Computed values

[HSE06 hybrid DFT] Li2Si2O5·10H2O [#5]: calculated least direct gap = 6.95 eV
[r2SCAN+rVV10] Mn3ZrS5 [#12]: calculated least direct gap = 0.60 eV
[r2SCAN meta-GGA] BaZrWN4 [Pnma]: calculated least direct gap = 2.36 eV
[HSEsol] LiAg2F6 [C2/c]: calculated least direct gap = 2.24 eV, density = 4.96 g/cm³, energy above competing phases = 63 meV/atom
[HSE06 hybrid DFT] Zn2SeS [Pna21]: calculated least direct gap = 2.98 eV
[r2SCAN+U] CaBiFeO4 [#14]: calculated least direct gap = 2.78 eV
[HSE06 hybrid DFT] zinc tin nitride (ZnSnN2) [#26]: calculated least direct gap = 1.30 eV
[HSE06 hybrid DFT] rock salt rubidium fluoride: calculated least direct gap = 7.91 eV [measured: band gap = 10.0 eV (cubic NaCl)]
[r2SCAN+U+rVV10] ordered MnSn0.5Si0.5O3 [#33]: calculated least direct gap = 1.31 eV
[HSE06 hybrid DFT] barium titanium borate (BaTi(BO3)2) [#163]: calculated least direct gap = 4.20 eV
[HSE06 hybrid DFT] BiRuO4 [#2]: calculated least direct gap = 2.12 eV, density = 7.02 g/cm³
[r2SCAN+rVV10] ScTaO3S [#2]: calculated least direct gap = 1.84 eV
[r2SCAN+U] tungsten pentoxide (W2O5) [#164]: calculated least direct gap = 1.06 eV
[HSE06 hybrid DFT] SrMn2As2 [I4/mmm]: calculated least direct gap = 1.38 eV
[r2SCAN meta-GGA] PdSc2O4 [#14]: calculated least direct gap = 1.93 eV
[HSE06 hybrid DFT] Tl2WO6 [P321]: calculated least direct gap = 2.50 eV
[r2SCAN meta-GGA] beryllium phosphide (Be3P2) [#141]: calculated least direct gap = 1.12 eV
[HSE06 hybrid DFT] Ba2Mn2BeAs2Te2 [#115]: calculated least direct gap = 1.23 eV, calculated band gap with spin-orbit coupling = 1.12 eV
[r2SCAN+rVV10] ScTeI7 [#156]: calculated least direct gap = 1.50 eV
[HSE06 hybrid DFT] Y3InN4 [#65]: calculated least direct gap = 1.90 eV
[HSE06 hybrid DFT] MgGaAlSnAs4 [#82]: calculated least direct gap = 1.58 eV
[HSE06 hybrid DFT] Cs2TlGaO4 [#82]: calculated least direct gap = 2.88 eV, calculated band gap with spin-orbit coupling = 2.88 eV
[r2SCAN+U] Al2Mo4O9 [#147]: calculated least direct gap = 3.11 eV
[r2SCAN+rVV10] lithium aluminum hydride (LiAlH4) [#10], no spin: calculated least direct gap = 4.99 eV